{"formula": "YZrAs2", "sg": "P6_3/mmc, hexagonal", "xc": "r2SCAN", "elongation of the equilibrium crystal habit": 1.11, "degree of flatness of the equilibrium particle shape": 1, "largest {hkl} Wulff area fraction [%]": 46, "surface energy weighted by Wulff facet area fractions [J m⁻²]": 1.21, "E_f of a 5 nm nanoparticle [eV/atom]": -1.324, "sphericity of the equilibrium crystal shape": 0.95}
{"formula": "Sr2SmSbO6", "sg": "P2_1/c, monoclinic", "xc": "r2SCAN", "incompressibility [GPa]": 141}
{"formula": "AuP5O13", "sg": "Cc", "xc": "r2SCAN+rVV10", "ΔEf [eV/atom]": -1.98}
{"formula": "Ra2Ta2O7", "sg": "Cmcm, orthorhombic", "xc": "r2SCAN+rVV10", "density ρ [g cm⁻³]": 9.34, "cohesive energy Ec [eV/atom]": 6.85}
{"formula": "LiGdHg4Cd6Te6Se6", "sg": "P1, triclinic", "xc": "r2SCAN+rVV10", "remark": "the magnetic order is undecided", "max. atomic moment [μ_B]": 7.02, "saturation magnetisation μ_0M_s [T]": 0.11, "energy by which FM order is favored over the best competing order [meV per magnetic atom]": -1}
{"formula": "HfTaC2", "sg": "Fd-3m", "xc": "r2SCAN", "elongation of the equilibrium crystal habit": 1, "degree of flatness of the equilibrium particle shape": 1, "surface energy weighted by Wulff facet area fractions [J m⁻²]": 1.79, "E_f of a 5 nm nanoparticle [eV/atom]": -0.735}
{"formula": "Ta8SbSe", "sg": "Pmma, orthorhombic", "xc": "r2SCAN", "incompressibility [GPa]": 64}
{"formula": "GaB26As27", "sg": "I-4m2, tetragonal", "xc": "r2SCAN", "ΔEf [eV/atom]": -0.09}
{"formula": "GaTe (gallium telluride)", "sg": "R3m, rhombohedral", "xc": "DD-r2SCANH with spin-orbit coupling", "energy by which the lowest direct gap exceeds the band gap with the DD-r2SCANH functional [eV]": 0.52}
{"formula": "KLa2Au4", "sg": "I4/mmm, tetragonal", "xc": "r2SCAN", "ΔEf [eV/atom]": -0.71}
{"formula": "BiScSnO6", "sg": "P321, trigonal", "xc": "r2SCAN+rVV10", "computed Eg [eV]": 1.78}
{"formula": "NbN (niobium nitride)", "sg": "P-62m, hexagonal", "xc": "PBEsol", "ΔEf [eV/atom]": -1.32, "experiment": "NbN (phase not stated): formation enthalpy = -56.2 kcal/mol (298 K)"}